crystal	system	method	remark	principal ¹³⁹La hyperfine value (smallest in size) [MHz]	principal ¹³⁹La hyperfine value (middle in size) [MHz]	principal ¹³⁹La hyperfine value (largest in size) [MHz]
hexagonal lanthana	Cr(La) defect, charge -1, spin 2, about C1 symmetry, nucleus: La with 7 O at 2.34 to 2.77 Å, 4.03 Å from the atom with the most spin	HSE06	hardly checked against measurements for such a metal; the isotropic part lacks core polarization	1.18	1.39	2.06